crystal & symmetry & theory & result \\
\hline
CsRbOsO4 & I-4 & r²SCAN+rVV10 & formation energy -1.48 eV/atom \\
Rb$_{2}$PaPo$_{3}$ & #12 & r²SCAN+rVV10 & net magnetic moment 0.00 μB/atom \\